Simulation summary

According to HSE06, monoclinic Sr2TiZrO6 [No. 12] has an average distance from the Zr site to its 6 nearest neighbors of 2.079 Å.
At the rVV10 level, monoclinic Sn2ZrF8 [No. 12] shows an average distance from the Zr site to its 6 nearest neighbors of 2.038 Å.